DFT results

amorphous InGaZnO₄, In atom (bonded to 5 O; 2.33 Å from the defect) at an O vacancy holding one H (charge +1; as H on metal; the missing O was bonded to 3 In; nearest metals In at 2.0 Å, In at 2.1 Å, In at 2.3 Å, Zn at 3.1 Å and In at 3.1 Å)
functional: r2SCAN
remark: such values missed their lab check, which had only other elements; a learned potential made the glass
nuclear quadrupole interaction constant C_Q(¹¹⁵In): 311 MHz
electric field gradient asymmetry parameter: 0.55